Computed values

Within DD-PBE0 on HSE06 geometries, the La_Al–F_O complex in sapphire (Al2O3) (charge 0, spin 1/2, about C1 symmetry, nucleus: Al with 5 O at 1.81 to 2.03 Å, with the most spin) (remark: this charge is never the stable one; the isotropic part lacks core polarization) is found to have an isotropic hyperfine parameter a for ²⁷Al of 686 MHz and a ²⁷Al dipolar hyperfine coupling b (A∥ = a_iso + 2b) of 31.6 MHz.
The N_i–Ge_Al complex in w-AlN (charge -1, spin 1/2, about Cs symmetry, nucleus: Al with 4 N at 1.87 to 1.89 Å, 3.21 Å from the atom with the most spin, mean of 2 alike) was studied in PBEsol on HSE06 geometries (remark: this charge is never the stable one; the isotropic part lacks core polarization), where its isotropic hyperfine parameter a for ²⁷Al equals 11.9 MHz and its ²⁷Al dipolar hyperfine coupling b (A∥ = a_iso + 2b) equals 1.34 MHz.